Calculated properties

With PBEsol ΔSCF on r2SCAN+rVV10 geometries, we obtain for a surface Hf atom (bonded to 3 O and 4 F, and to O of the adsorbate; 2.1 Å below the adsorbate-free surface's top heavy atom) beside intact adsorbed hexafluoroacetylacetone (enol) on fluorinated (-111) facet of m-HfO2 (θ_F = 18.3 nm⁻²) (areal coverage of 0.76 per square nanometer) (remark: its lab check passed, but had no case like this; the surface is metastable, as it has a lower form; its calibration, in a metal, may not carry over; a bond of the surface opens; less sure for a transition metal in a compound) a BE(Hf 4f7/2) relative to E_vac of the surface prior to adsorption (single-line experimental calibration) of 24.33 eV.
Calculations on an O atom (bonded to 1 In, 1 Ga and 1 Zn; 3.12 Å from the defect) at interstitial H (charge -1; as a hydroxyl; nearest metals Zn at 2.4 Å, Zn at 2.5 Å, Ga at 2.5 Å, Ga at 2.5 Å and In at 2.8 Å) in InGaZnO4 in the amorphous phase with LAK on r2SCAN geometries (remark: such values missed their lab check; a learned potential made the glass; metals trap two of the electrons, and in HSE06 such forms are almost never as stable as charge +1) yield a ¹⁷O QCC (C_Q) of 4.90 MHz.
With r2SCAN+rVV10 on r2SCAN geometries, we obtain for cleavage through a sheet of interstitial He in the (111) plane of Si in Fd-3m (1.95 He per nm² or 1 per 4 primitive cells of the plane, neutral cell, cut between atomic planes 2.36 Å apart) (remark: not checked against measurements) a change in rigid work of separation per He atom relative to the pure crystal of -0.57 eV, an ideal cleavage strength (rigid separation, estimated at the opening where the r2SCAN stress peaks) of 21.8 GPa and an estimated change in peak cohesive stress (σ_max − σ_max,pure)/σ_max,pure at the r2SCAN peak-traction opening of -4.1 %.
With HSE06 + Boltzmann transport with a constant relaxation time, we obtain for cubic intermetallic LiAu3 in Pm-3m, no. 221 (relaxed using the r2SCAN functional) (remark: the same calculation in r2SCAN missed its lab check on Hall coefficients for a constant mean free path; the mean Hall coefficient's sign depends on the scattering that is assumed) a normal Hall coefficient at 295 K (low field, negative for n-type conduction) of 0.259 ×10⁻¹⁰ m³/C.
Calculations on gaseous AlEt3(NH2Me) with PBE0-D3(BJ) yield a coordination bond length Al-C, central atom to ligand of 1.990 Å, a coordination bond length Al-N, central atom to ligand of 2.061 Å, an IAO charge on the central Al of 1.02 e and a Q_Bader of the central Al of 2.34 e.
Calculations on Mo adatom on free-standing monolayer 2H-MoS2 with r2SCAN+rVV10 (remark: the same atoms are lower as another defect; not checked against measurements) yield a zero-charge defect formation energy, bcc molybdenum metal reservoir of 4.80 eV, a formation energy of the neutral defect under Mo-rich conditions of 4.80 eV and a formation energy of the neutral defect under S-rich conditions of 7.57 eV.
Calculations on reacted PH3 (split into P (on Ru) and 3 × H (on Ru)) on bare Ru(0001) slab (areal coverage of 0.99 per square nanometer) with r2SCAN on r2SCAN+rVV10 geometries (remark: other products may be lower) yield a WF after adsorption of 5.08 eV.
Calculations on a surface O atom (bonded to H and Si, and to Hf of the adsorbate; donating an H bond to O; level with the adsorbate-free surface's top heavy atom) beside the adsorbed product of the step O-HfBr3* + H2S → O-HfBr2(SH)* + HBr (earlier: HfBr4 binds at O-H and loses Br as HBr) on SiO2(101) (α-cristobalite, single SiOH: 4.9 nm⁻²) (areal coverage of 0.61 per square nanometer) with r2SCAN+rVV10 (remark: the product may have lower forms) yield an O–H bond length of 0.97 Å, an O–Si bond length of 1.68 Å, a substrate–adsorbate bond distance d(O–Hf) of 2.35 Å and a H···O distance of the donated hydrogen bond of 2.29 Å.